Simulation summary

Compound & Method & Remark & k_terrace per path for hopping (T = 25 °C) [s⁻¹] & k_terrace per path for hopping (T = 100 °C) [s⁻¹] & k_terrace per path for hopping (T = 250 °C) [s⁻¹] & k_terrace per path for hopping (T = 400 °C) [s⁻¹] \\
\hline
a single Ni adatom at a close-packed step of Au(100) & transition-state theory on RPBE with r²SCAN+rVV10's prefactor & the same calculation in r2SCAN+rVV10 missed its lab check on barriers & 0.0029 & 3.3 & 9900 & 850000 \\